Calculated properties

- Mg1 O8 Ta2 Ti1 (C2), neutral O-site vacancy (next to 2 Ta and 1 Ti), supercell of 48 atoms: HSE06 calculated widest gap near the Fermi level 2.830 eV, calculated gap between filled and empty levels 1.583 eV